Relaxed structures from a DFT study of Zr substituting for Cu at the coincidence interface of Al-terminated θ-CuAl2(001) with two sheets of graphene

They can include metastable forms and reference structures, such as a clean host or a free molecule. Learned potentials proposed many of the starting structures, and made any amorphous part.

A periodic cell (Al60C80Cu30), relaxed in r2SCAN+rVV10 with the first 58 atoms held:
170
Lattice="5.9905 5.9905 0 -11.981 5.9905 0 -0.4196 -0.4196 19.7198" pbc="T T T"
C -1.664 1.918 14.944
C -3.055 2.309 14.935
C 0.729 2.502 14.941
C -0.66 2.914 14.92
C -5.859 3.106 14.927
C -7.25 3.51 14.918
C -1.061 4.307 14.917
C -2.451 4.716 14.936
C -7.655 4.902 14.927
C -9.041 5.315 14.938
C -0.06 5.302 14.94
C -5.254 5.507 14.93
C 3.722 5.499 14.941
C 2.335 5.91 14.925
C -2.864 6.102 14.932
C -4.254 6.506 14.918
C -9.45 6.704 14.92
C -10.842 7.105 14.925
C 1.934 7.302 14.92
C -8.452 7.706 14.935
C 0.545 7.71 14.938
C -4.659 7.897 14.932
C -6.044 8.309 14.936
C -2.257 8.504 14.942
C -8.843 9.097 14.944
C -6.454 9.7 14.917
C -7.846 10.1 14.92
C -5.459 10.701 14.94
C -1.261 0.516 14.996
C 1.737 3.51 14.996
C -3.456 3.708 14.985
C -4.858 4.113 14.963
C 1.332 4.911 14.953
C -6.648 5.902 14.963
C -11.84 6.102 14.953
C -0.46 6.701 14.998
C -1.862 7.109 14.981
C -7.053 7.305 14.985
C -3.652 8.898 14.981
C -4.059 10.301 14.998
Cu -1.098 0.675 17.244
Cu 1.895 3.673 17.244
Cu -3.961 3.789 17.232
Cu -6.971 6.799 17.232
Cu -0.973 6.787 17.231
Cu -3.974 9.788 17.231
Al -3.086 1.701 18.49
Al -6.033 2.825 18.484
Al -0.11 2.755 18.494
Al -7.935 4.728 18.484
Al -1.942 4.727 18.487
Al 3.975 4.66 18.494
Al -10.982 5.792 18.486
Al -4.933 5.828 18.483
Al 1.022 5.769 18.486
Al -9.06 7.675 18.49
Al -3.03 7.73 18.478
Al -6.034 8.819 18.487
Al 1.437 2.111 1.111
Al -1.545 3.215 1.099
Al -5.628 5.135 1.087
Al 0.342 5.122 1.11
Al -8.628 6.229 1.099
Al -2.635 6.231 1.1
Al 3.33 6.207 1.111
Al -4.529 8.126 1.099
Al 1.46 8.124 1.1
Al -7.542 9.214 1.098
Al -1.531 9.227 1.106
Al -5.642 11.106 1.109
Cu -0.606 1.171 2.299
Cu -3.585 4.18 2.283
Cu 2.39 4.165 2.298
Cu -6.581 7.176 2.281
Cu -0.588 7.174 2.289
Cu -3.586 10.172 2.288
Al -2.627 2.144 3.477
Al -5.618 3.214 3.472
Al 0.365 3.203 3.489
Al -7.546 5.144 3.471
Al -1.553 5.142 3.474
Al 4.423 5.137 3.489
Al -10.547 6.207 3.478
Al -4.55 6.21 3.462
Al 1.437 6.205 3.478
Al -8.618 8.135 3.475
Al -2.622 8.139 3.47
Al -5.62 9.207 3.471
Cu -0.592 1.177 4.699
Cu -3.587 4.179 4.677
Cu 2.397 4.178 4.697
Cu -6.581 7.173 4.674
Cu -0.593 7.175 4.685
Cu -3.587 10.168 4.684
Al -4.531 2.131 5.84
Al -1.538 3.228 5.842
Al -5.645 5.119 5.826
Al -8.631 6.23 5.836
Al -2.642 6.226 5.836
Al -4.533 8.119 5.833
Al -7.529 9.22 5.837
Al -1.54 9.219 5.842
Al 1.457 2.135 5.861
Al 0.346 5.128 5.853
Al 3.353 6.226 5.861
Al -5.636 11.111 5.854
Cu -3.595 4.179 7.12
Cu -6.583 7.167 7.117
Cu -0.596 7.174 7.136
Cu -3.588 10.167 7.133
Cu -0.585 1.176 7.157
Cu 2.397 4.187 7.153
Al -2.653 2.13 8.11
Al -5.667 3.26 8.088
Al 0.302 3.278 8.096
Al -7.508 5.102 8.091
Al -1.539 5.114 8.104
Al 4.502 5.067 8.093
Al -4.516 6.245 8.079
Al -10.457 6.269 8.087
Al 1.496 6.286 8.09
Al -8.629 8.117 8.111
Al -2.682 8.085 8.087
Al -5.644 9.214 8.105
C -0.733 1.024 11.605
C -2.126 1.427 11.602
C 0.27 2.028 11.604
C -4.927 2.224 11.598
C -2.53 2.822 11.596
C -3.924 3.227 11.598
C -0.135 3.421 11.603
C -1.527 3.825 11.601
C -6.724 4.02 11.612
C 2.261 4.021 11.604
C -8.117 4.424 11.604
C 0.869 4.424 11.603
C -4.328 4.62 11.605
C -5.721 5.023 11.611
C 3.265 5.023 11.604
C -10.917 5.219 11.597
C -1.932 5.218 11.595
C -3.325 5.623 11.604
C -8.521 5.818 11.597
C 0.465 5.818 11.598
C -9.914 6.222 11.598
C -0.928 6.222 11.596
C -6.125 6.416 11.605
C 2.861 6.416 11.604
C -7.518 6.82 11.597
C 1.468 6.82 11.598
C -3.729 7.015 11.61
C -5.121 7.418 11.604
C -10.319 7.615 11.605
C -1.332 7.615 11.602
C -2.726 8.018 11.605
C -7.922 8.214 11.596
C -9.317 8.618 11.601
C -0.33 8.618 11.604
C -5.526 8.813 11.595
C -6.919 9.217 11.6
C -3.13 9.412 11.601
C -4.522 9.816 11.595
C -7.323 10.61 11.603
C -6.32 11.613 11.603
Cu -1.041 0.731 19.62
Cu 1.951 3.73 19.621
Cu -3.997 3.766 19.605
Cu -6.994 6.764 19.604
Cu -1.004 6.763 19.61
Cu -3.997 9.756 19.61

A periodic cell (Al60C80Cu29Zr), relaxed in r2SCAN+rVV10 with the first 58 atoms held:
170
Lattice="5.9905 5.9905 0 -11.981 5.9905 0 -0.4196 -0.4196 19.7198" pbc="T T T"
C -1.664 1.918 14.944
C -3.055 2.309 14.935
C 0.729 2.502 14.941
C -0.66 2.914 14.92
C -5.859 3.106 14.927
C -7.25 3.51 14.918
C -1.061 4.307 14.917
C -2.451 4.716 14.936
C -7.655 4.902 14.927
C -9.041 5.315 14.938
C -0.06 5.302 14.94
C -5.254 5.507 14.93
C 3.722 5.499 14.941
C 2.335 5.91 14.925
C -2.864 6.102 14.932
C -4.254 6.506 14.918
C -9.45 6.704 14.92
C -10.842 7.105 14.925
C 1.934 7.302 14.92
C -8.452 7.706 14.935
C 0.545 7.71 14.938
C -4.659 7.897 14.932
C -6.044 8.309 14.936
C -2.257 8.504 14.942
C -8.843 9.097 14.944
C -6.454 9.7 14.917
C -7.846 10.1 14.92
C -5.459 10.701 14.94
C -1.261 0.516 14.996
C 1.737 3.51 14.996
C -3.456 3.708 14.985
C -4.858 4.113 14.963
C 1.332 4.911 14.953
C -6.648 5.902 14.963
C -11.84 6.102 14.953
C -0.46 6.701 14.998
C -1.862 7.109 14.981
C -7.053 7.305 14.985
C -3.652 8.898 14.981
C -4.059 10.301 14.998
Cu -1.098 0.675 17.244
Cu 1.895 3.673 17.244
Cu -3.961 3.789 17.232
Cu -6.971 6.799 17.232
Cu -0.973 6.787 17.231
Cu -3.974 9.788 17.231
Al -3.086 1.701 18.49
Al -6.033 2.825 18.484
Al -0.11 2.755 18.494
Al -7.935 4.728 18.484
Al -1.942 4.727 18.487
Al 3.975 4.66 18.494
Al -10.982 5.792 18.486
Al -4.933 5.828 18.483
Al 1.022 5.769 18.486
Al -9.06 7.675 18.49
Al -3.03 7.73 18.478
Al -6.034 8.819 18.487
Al 1.427 2.099 1.112
Al -1.56 3.201 1.112
Al -5.634 5.131 1.084
Al 0.33 5.119 1.099
Al -8.639 6.218 1.106
Al -2.656 6.233 1.087
Al 3.328 6.202 1.111
Al -4.542 8.143 1.112
Al 1.452 8.12 1.099
Al -7.537 9.224 1.081
Al -1.557 9.229 1.123
Al -5.635 11.105 1.121
Cu -0.609 1.155 2.337
Cu -3.593 4.171 2.291
Cu 2.376 4.167 2.282
Cu -6.589 7.181 2.268
Cu -0.613 7.175 2.273
Cu -3.606 10.183 2.362
Al -4.547 6.225 3.445
Al -8.653 8.126 3.428
Al -2.632 2.146 3.506
Al -5.623 3.207 3.46
Al 0.329 3.219 3.458
Al -7.553 5.143 3.469
Al 4.424 5.124 3.49
Al -1.579 5.15 3.46
Al 1.434 6.221 3.461
Al -2.655 8.152 3.491
Al -5.619 9.241 3.506
Al -10.584 6.178 3.576
Cu -0.612 1.147 4.746
Cu -3.61 4.18 4.696
Cu 2.382 4.197 4.674
Cu -6.578 7.203 4.66
Cu -0.594 7.162 4.655
Cu -3.604 10.233 4.867
Al -5.69 5.176 5.75
Al -8.625 6.382 5.701
Al -1.533 9.214 5.728
Al -7.48 9.312 5.673
Al 1.376 2.207 5.754
Al -1.537 3.241 5.834
Al 0.345 5.134 5.806
Al -2.655 6.228 5.795
Al 3.331 6.234 5.838
Al -4.53 8.138 5.82
Al -4.595 2.178 5.898
Al -5.509 11.157 6.285
Cu -3.693 4.206 7.148
Cu -0.564 7.203 7.107
Cu -6.628 7.282 7.138
Cu -0.561 1.23 7.225
Cu 2.445 4.133 7.171
Al -9.071 4.612 7.727
Al -6.209 3.712 7.979
Al -9.546 7.362 8.05
Al -2.69 2.256 8.105
Al 0.272 3.356 8.105
Al -1.596 5.159 8.119
Al -4.584 6.208 8.096
Al 1.397 6.242 8.079
Al -2.536 7.957 8.121
Al -4.992 8.821 8.399
Al -7.515 9.238 8.386
Al 3.918 5.739 8.472
Zr -11.424 5.43 9.369
C 0.123 0.846 11.528
C -10.048 5.027 11.529
C 5.105 5.827 11.524
C -10.457 6.426 11.536
C -5.067 10.008 11.531
C -6.465 10.418 11.548
C -2.683 1.633 11.587
C -4.073 2.036 11.599
C -0.284 2.242 11.552
C -1.676 2.638 11.573
C 2.12 2.829 11.591
C 0.72 3.237 11.581
C -4.474 3.427 11.6
C -5.865 3.83 11.596
C 3.119 3.83 11.595
C -2.079 4.027 11.595
C -3.471 4.428 11.603
C -8.65 4.62 11.555
C 0.316 4.627 11.603
C -1.075 5.03 11.604
C -6.268 5.22 11.596
C 2.71 5.229 11.596
C -7.657 5.624 11.581
C 1.318 5.631 11.603
C -3.873 5.819 11.606
C -5.264 6.223 11.603
C 3.702 6.234 11.575
C -1.477 6.421 11.61
C -2.87 6.823 11.611
C -8.065 7.022 11.589
C 0.915 7.023 11.602
C -9.45 7.434 11.569
C -0.476 7.425 11.605
C -5.665 7.613 11.6
C -7.064 8.022 11.595
C -3.271 8.212 11.598
C -4.661 8.606 11.579
C -0.877 8.816 11.594
C -2.265 9.22 11.58
C -7.474 9.41 11.577
Cu -1.043 0.728 19.639
Cu 1.946 3.728 19.61
Cu -4.002 3.764 19.604
Cu -6.997 6.76 19.594
Cu -1.008 6.766 19.603
Cu -4 9.756 19.634

A periodic cell (Al60C80Cu30), relaxed in r2SCAN+rVV10 with the first 58 atoms held:
170
Lattice="5.9905 5.9905 0 -11.981 5.9905 0 -0.4196 -0.4196 19.7198" pbc="T T T"
C -1.664 1.918 14.944
C -3.055 2.309 14.935
C 0.729 2.502 14.941
C -0.66 2.914 14.92
C -5.859 3.106 14.927
C -7.25 3.51 14.918
C -1.061 4.307 14.917
C -2.451 4.716 14.936
C -7.655 4.902 14.927
C -9.041 5.315 14.938
C -0.06 5.302 14.94
C -5.254 5.507 14.93
C 3.722 5.499 14.941
C 2.335 5.91 14.925
C -2.864 6.102 14.932
C -4.254 6.506 14.918
C -9.45 6.704 14.92
C -10.842 7.105 14.925
C 1.934 7.302 14.92
C -8.452 7.706 14.935
C 0.545 7.71 14.938
C -4.659 7.897 14.932
C -6.044 8.309 14.936
C -2.257 8.504 14.942
C -8.843 9.097 14.944
C -6.454 9.7 14.917
C -7.846 10.1 14.92
C -5.459 10.701 14.94
C -1.261 0.516 14.996
C 1.737 3.51 14.996
C -3.456 3.708 14.985
C -4.858 4.113 14.963
C 1.332 4.911 14.953
C -6.648 5.902 14.963
C -11.84 6.102 14.953
C -0.46 6.701 14.998
C -1.862 7.109 14.981
C -7.053 7.305 14.985
C -3.652 8.898 14.981
C -4.059 10.301 14.998
Cu -1.098 0.675 17.244
Cu 1.895 3.673 17.244
Cu -3.961 3.789 17.232
Cu -6.971 6.799 17.232
Cu -0.973 6.787 17.231
Cu -3.974 9.788 17.231
Al -3.086 1.701 18.49
Al -6.033 2.825 18.484
Al -0.11 2.755 18.494
Al -7.935 4.728 18.484
Al -1.942 4.727 18.487
Al 3.975 4.66 18.494
Al -10.982 5.792 18.486
Al -4.933 5.828 18.483
Al 1.022 5.769 18.486
Al -9.06 7.675 18.49
Al -3.03 7.73 18.478
Al -6.034 8.819 18.487
Al 1.438 2.105 1.103
Al -1.553 3.217 1.096
Al -5.628 5.138 1.085
Al 0.336 5.124 1.091
Al -8.627 6.222 1.106
Al -2.646 6.234 1.088
Al 3.331 6.21 1.103
Al -4.532 8.141 1.109
Al 1.453 8.123 1.097
Al -7.533 9.222 1.078
Al -1.541 9.229 1.115
Al -5.634 11.104 1.114
Cu -0.609 1.171 2.293
Cu -3.59 4.179 2.289
Cu 2.388 4.169 2.276
Cu -6.579 7.186 2.281
Cu -0.599 7.17 2.275
Cu -3.593 10.177 2.338
Al 0.331 3.225 3.441
Al -8.624 8.143 3.438
Al -2.632 2.152 3.484
Al -5.616 3.204 3.461
Al -7.547 5.141 3.469
Al -1.569 5.146 3.461
Al 4.43 5.134 3.484
Al -10.554 6.21 3.498
Al -4.539 6.222 3.454
Al 1.439 6.222 3.451
Al -2.641 8.142 3.474
Al -5.605 9.228 3.517
Cu 2.381 4.197 4.648
Cu -0.615 1.194 4.695
Cu -3.603 4.179 4.691
Cu -6.571 7.194 4.662
Cu -0.585 7.154 4.664
Cu -3.579 10.221 4.823
Al 1.394 2.204 5.736
Al -8.62 6.376 5.745
Al -1.506 9.189 5.723
Al -1.557 3.225 5.839
Al -5.678 5.144 5.754
Al 0.328 5.123 5.809
Al -2.647 6.218 5.812
Al 3.328 6.252 5.79
Al -4.521 8.125 5.838
Al -7.552 9.237 5.783
Al -5.686 11.139 5.839
Al -4.588 2.166 5.914
Cu -3.642 4.141 7.149
Cu 2.389 4.163 7.098
Cu -6.586 7.18 7.091
Cu -0.579 7.188 7.134
Cu -0.496 1.168 7.232
Al -3.372 10.375 7.43
Al -6.126 3.628 7.97
Al -2.655 2.108 8.089
Al 0.219 3.396 8.056
Al -4.592 6.112 8.13
Al 1.443 6.231 8.079
Al -9.967 7.026 8.057
Al -2.627 7.934 8.115
Al -1.643 5.185 8.166
Al 4.067 5.437 8.303
Al -8.011 8.72 8.42
Al -5.272 8.717 8.419
Cu -5.519 11.119 8.368
C -0.133 1.552 11.649
C -2.933 2.346 11.629
C -4.327 2.751 11.622
C -0.537 2.944 11.637
C -1.93 3.349 11.628
C -7.127 3.545 11.631
C -8.519 3.949 11.636
C 0.466 3.948 11.641
C -4.731 4.143 11.629
C -6.124 4.548 11.634
C -2.334 4.741 11.624
C -3.728 5.146 11.632
C -8.923 5.342 11.635
C 0.063 5.341 11.632
C -10.316 5.746 11.643
C -1.33 5.745 11.624
C -6.528 5.94 11.643
C -7.921 6.344 11.642
C 1.066 6.345 11.629
C -4.131 6.539 11.647
C -1.735 7.139 11.634
C -3.127 7.542 11.649
C 0.661 7.739 11.621
C -0.732 8.143 11.627
C -3.531 8.936 11.65
C -1.136 0.549 11.659
C -2.529 0.953 11.65
C 1.859 3.544 11.658
C 2.862 4.547 11.664
C 2.459 5.94 11.65
C -5.524 6.942 11.652
C -10.722 7.139 11.65
C -8.326 7.737 11.658
C -9.719 8.142 11.66
C -5.928 8.335 11.658
C -7.322 8.741 11.664
C -4.924 9.34 11.654
C -7.726 10.135 11.673
C -5.329 10.734 11.653
C -6.723 11.137 11.667
Cu -1.041 0.73 19.617
Cu 1.949 3.729 19.611
Cu -4.001 3.765 19.604
Cu -6.995 6.763 19.604
Cu -1.006 6.767 19.601
Cu -3.996 9.757 19.623

A periodic cell (Al60C80Cu29Zr), relaxed in r2SCAN+rVV10 with the first 58 atoms held:
170
Lattice="5.9905 5.9905 0 -11.981 5.9905 0 -0.4196 -0.4196 19.7198" pbc="T T T"
C -1.664 1.918 14.944
C -3.055 2.309 14.935
C 0.729 2.502 14.941
C -0.66 2.914 14.92
C -5.859 3.106 14.927
C -7.25 3.51 14.918
C -1.061 4.307 14.917
C -2.451 4.716 14.936
C -7.655 4.902 14.927
C -9.041 5.315 14.938
C -0.06 5.302 14.94
C -5.254 5.507 14.93
C 3.722 5.499 14.941
C 2.335 5.91 14.925
C -2.864 6.102 14.932
C -4.254 6.506 14.918
C -9.45 6.704 14.92
C -10.842 7.105 14.925
C 1.934 7.302 14.92
C -8.452 7.706 14.935
C 0.545 7.71 14.938
C -4.659 7.897 14.932
C -6.044 8.309 14.936
C -2.257 8.504 14.942
C -8.843 9.097 14.944
C -6.454 9.7 14.917
C -7.846 10.1 14.92
C -5.459 10.701 14.94
C -1.261 0.516 14.996
C 1.737 3.51 14.996
C -3.456 3.708 14.985
C -4.858 4.113 14.963
C 1.332 4.911 14.953
C -6.648 5.902 14.963
C -11.84 6.102 14.953
C -0.46 6.701 14.998
C -1.862 7.109 14.981
C -7.053 7.305 14.985
C -3.652 8.898 14.981
C -4.059 10.301 14.998
Cu -1.098 0.675 17.244
Cu 1.895 3.673 17.244
Cu -3.961 3.789 17.232
Cu -6.971 6.799 17.232
Cu -0.973 6.787 17.231
Cu -3.974 9.788 17.231
Al -3.086 1.701 18.49
Al -6.033 2.825 18.484
Al -0.11 2.755 18.494
Al -7.935 4.728 18.484
Al -1.942 4.727 18.487
Al 3.975 4.66 18.494
Al -10.982 5.792 18.486
Al -4.933 5.828 18.483
Al 1.022 5.769 18.486
Al -9.06 7.675 18.49
Al -3.03 7.73 18.478
Al -6.034 8.819 18.487
Al 1.448 2.106 1.12
Al -1.536 3.206 1.101
Al -5.632 5.147 1.096
Al 0.363 5.119 1.117
Al -8.618 6.229 1.115
Al -2.647 6.247 1.093
Al 3.35 6.184 1.126
Al -4.548 8.14 1.118
Al 1.469 8.114 1.085
Al -7.542 9.209 1.109
Al -1.53 9.241 1.109
Al -5.634 11.099 1.121
Cu -0.592 1.155 2.313
Cu 2.423 4.147 2.336
Cu -3.578 4.169 2.266
Cu -6.588 7.184 2.333
Cu -0.584 7.182 2.276
Cu -3.583 10.179 2.317
Al -5.634 3.24 3.444
Al -1.532 5.121 3.432
Al -2.618 2.124 3.472
Al 0.37 3.213 3.464
Al 4.444 5.117 3.516
Al -7.55 5.182 3.54
Al -10.511 6.216 3.499
Al -4.562 6.208 3.47
Al 1.476 6.193 3.469
Al -2.622 8.131 3.477
Al -5.62 9.202 3.514
Al -8.557 8.144 3.579
Cu -3.58 4.168 4.64
Cu -0.556 7.152 4.64
Cu -0.595 1.136 4.731
Cu -3.548 10.188 4.723
Cu 2.453 4.167 4.772
Cu -6.57 7.164 4.788
Al 1.461 2.074 5.66
Al -4.512 2.122 5.792
Al -1.536 3.227 5.779
Al -5.635 5.107 5.798
Al 0.364 5.12 5.782
Al -2.592 6.168 5.784
Al -4.472 8.061 5.761
Al -1.495 9.171 5.837
Al -5.69 10.959 5.814
Al 3.406 6.208 5.934
Al -8.514 6.189 6.109
Al -7.631 8.836 6.279
Cu -3.662 4.225 7.074
Cu -0.582 7.099 7.072
Cu -3.476 10.081 7.146
Cu -0.45 1.176 7.267
Cu 2.36 4.204 7.253
Al 0.007 3.606 8.032
Al -2.609 2.244 8.105
Al 4.575 4.873 8.126
Al 1.551 6.34 8.075
Al -9.814 7.934 8.143
Al -2.658 7.967 8.051
Al -5.421 2.95 8.23
Al -7.252 4.801 8.201
Al -4.796 6.283 8.169
Al -5.384 9.012 8.161
Al -1.911 5.359 8.305
Al -10.82 5.625 8.439
Zr -7.319 7.456 9.353
C -6.873 6.016 11.526
C -8.274 6.424 11.527
C -5.866 7.025 11.518
C -8.683 7.826 11.527
C -6.274 8.426 11.518
C -7.675 8.833 11.527
C -1.488 0.636 11.606
C 0.904 1.24 11.59
C -0.485 1.641 11.607
C 1.898 2.242 11.568
C -3.281 2.43 11.601
C -4.675 2.834 11.591
C -0.888 3.03 11.607
C -2.28 3.433 11.601
C -7.472 3.625 11.595
C 1.503 3.633 11.591
C 0.115 4.035 11.605
C -5.078 4.224 11.579
C 3.9 4.241 11.561
C -6.468 4.62 11.573
C 2.509 4.637 11.585
C -2.682 4.826 11.589
C -4.072 5.23 11.573
C 4.904 5.236 11.589
C -9.279 5.419 11.562
C -0.286 5.427 11.608
C -10.668 5.83 11.574
C -1.678 5.831 11.6
C 2.108 6.026 11.597
C 0.715 6.429 11.603
C -4.468 6.621 11.559
C 3.112 7.029 11.605
C -2.083 7.222 11.607
C -3.474 7.625 11.591
C 0.311 7.821 11.602
C -1.079 8.225 11.608
C -3.881 9.024 11.591
C -5.267 9.433 11.566
C -2.88 10.023 11.591
C -5.678 10.818 11.585
Cu -1.035 0.724 19.622
Cu 1.955 3.726 19.632
Cu -3.993 3.769 19.603
Cu -6.999 6.766 19.626
Cu -1.006 6.763 19.607
Cu -3.995 9.757 19.622

A slab (Al60C80Cu29Zr), relaxed in r2SCAN+rVV10 with the first 58 atoms held:
170
Lattice="5.9905 5.9905 0 -11.981 5.9905 0 0 0 29.23" pbc="T T F"
C -1.664 1.918 9.841
C -3.055 2.309 9.832
C 0.729 2.502 9.838
C -0.66 2.914 9.816
C -5.859 3.106 9.823
C -1.061 4.307 9.814
C -2.451 4.716 9.832
C -7.655 4.902 9.823
C 1.332 4.911 9.85
C -9.041 5.315 9.835
C -0.06 5.302 9.836
C -5.254 5.507 9.826
C 3.722 5.499 9.838
C 2.335 5.91 9.822
C -11.84 6.102 9.85
C -2.864 6.102 9.829
C -4.254 6.506 9.815
C -9.45 6.704 9.817
C -10.842 7.105 9.822
C 1.934 7.302 9.817
C -8.452 7.706 9.832
C 0.545 7.71 9.835
C -4.659 7.897 9.829
C -6.044 8.309 9.832
C -2.257 8.504 9.838
C -8.843 9.097 9.841
C -1.26 9.5 9.814
C -6.454 9.7 9.814
C -7.846 10.1 9.816
C -5.459 10.701 9.836
C 1.737 3.51 9.893
C -3.456 3.708 9.882
C -4.858 4.113 9.86
C -6.648 5.902 9.86
C 4.729 6.506 9.893
C -0.46 6.701 9.895
C -1.862 7.109 9.878
C -7.053 7.305 9.882
C -3.652 8.898 9.878
C -4.059 10.301 9.895
Cu -1.098 0.675 12.141
Cu 1.895 3.673 12.141
Cu -3.961 3.789 12.129
Cu -6.971 6.799 12.129
Cu -0.973 6.787 12.128
Cu -3.974 9.788 12.128
Al -3.086 1.701 13.387
Al -0.11 2.755 13.391
Al -7.935 4.728 13.38
Al -1.942 4.727 13.384
Al 3.975 4.66 13.391
Al -10.982 5.792 13.383
Al -4.933 5.828 13.38
Al 1.022 5.769 13.383
Al -9.06 7.675 13.387
Al -3.03 7.73 13.375
Al -6.034 8.819 13.384
Al -0.043 8.815 13.38
C -0.152 1.512 6.485
C -2.952 2.306 6.484
C -4.345 2.71 6.485
C -0.556 2.905 6.484
C -1.949 3.309 6.483
C 1.841 3.504 6.486
C 0.447 3.908 6.485
C -4.749 4.103 6.485
C -6.142 4.507 6.485
C 2.844 4.507 6.485
C -2.353 4.702 6.484
C -3.746 5.106 6.485
C -8.942 5.301 6.484
C 0.044 5.302 6.485
C -10.335 5.705 6.484
C -1.35 5.705 6.485
C -6.546 5.901 6.485
C 2.44 5.9 6.484
C -7.939 6.304 6.485
C 1.046 6.304 6.484
C -4.15 6.5 6.484
C 4.836 6.499 6.486
C -5.543 6.903 6.484
C 3.442 6.903 6.485
C -10.739 7.099 6.484
C -1.754 7.099 6.487
C -3.147 7.502 6.486
C -8.343 7.698 6.485
C 0.643 7.698 6.484
C -9.737 8.101 6.485
C -0.751 8.101 6.485
C -5.947 8.297 6.485
C -7.34 8.7 6.484
C -3.551 8.896 6.486
C -4.944 9.299 6.486
C -1.155 9.495 6.484
C -2.548 9.898 6.485
C -7.744 10.094 6.484
C -5.348 10.693 6.485
C -6.741 11.096 6.485
Cu -1.047 0.735 14.5
Cu 1.951 3.726 14.531
Cu -4.001 3.763 14.493
Cu -6.991 6.769 14.496
Cu -1.004 6.764 14.507
Cu -4.002 9.756 14.513
Al 1.01 1.692 15.719
Al -1.972 2.802 15.694
Al -6.048 4.708 15.69
Al -0.08 4.698 15.733
Al -9.05 5.811 15.712
Al -3.055 5.805 15.707
Al 2.897 5.788 15.708
Al -4.942 7.707 15.714
Al 1.03 7.705 15.711
Al -7.957 8.796 15.714
Al -1.975 8.804 15.718
Al -6.063 10.694 15.703
Cu -1.042 0.761 16.889
Cu 1.965 3.73 16.949
Cu -4.005 3.755 16.894
Cu -6.997 6.751 16.894
Cu -1.025 6.764 16.907
Cu -4.026 9.754 16.941
Al -10.958 5.836 18.032
Al -3.076 1.71 18.067
Al -0.079 2.798 18.107
Al -7.956 4.697 18.055
Al -1.996 4.75 18.1
Al 3.955 4.716 18.067
Al -4.951 5.787 18.074
Al 0.993 5.76 18.124
Al -9.036 7.683 18.097
Al -3.065 7.749 18.114
Al -6.054 8.763 18.081
Al -0.055 8.781 18.089
Cu -1.077 0.789 19.272
Cu -4.003 3.743 19.276
Cu -6.936 6.727 19.302
Cu -1.041 6.776 19.305
Cu 1.944 3.704 19.372
Cu -4.073 9.782 19.398
Al -6.298 10.622 20.151
Al -8.972 5.796 20.305
Al -6.046 4.632 20.43
Al 1.025 7.658 20.439
Al 0.981 1.643 20.539
Al -1.917 2.808 20.485
Al -0.073 4.716 20.477
Al -3.119 5.853 20.469
Al -8.058 8.586 20.545
Al -2.051 8.823 20.502
Al 2.916 5.698 20.566
Al -5.042 7.821 20.6
Cu -1.005 0.686 21.706
Cu -3.937 3.707 21.691
Cu -7.038 6.581 21.763
Cu -1.094 6.805 21.756
Cu 2.112 3.645 21.906
Zr -4.529 10.428 22.279
Al 2.848 7.558 22.648
Al -7.492 10.396 22.609
Al -1.938 4.733 22.702
Al -4.941 5.636 22.749
Al -9.296 7.185 22.674
Al -7.745 4.421 22.786
Al 0.936 5.745 22.778
Al -3.224 7.807 22.759
Al 0.16 8.644 22.833
Al -0.071 2.936 22.905
Al -5.911 8.152 23.198
Al 0.295 0.574 23.813
